Simulation summary

[PBEsol] (110) Pd5CuIn4 surface (P4/mmm, tetragonal), 9.1 Å thick film: workfunction = 4.62 eV
[HSE06] Ti5O2, (001) thin film, thickness: approx. 8 Å: mean density of states in a window of roughly ±0.2 eV centred on EF = 0.434 states/eV per atom
[HISS] (11-20) wurtsalt ZnZrN2 surface, 8.2 Å thick film: calculated Eg = 3.66 eV
[PBEsol] PtPdCu6 (P4/mmm, tetragonal), neutral vacant Pt site (VPt), 32-atom supercell: mean density of states in a window of roughly ±0.4 eV centred on EF = 0.394 states/eV per atom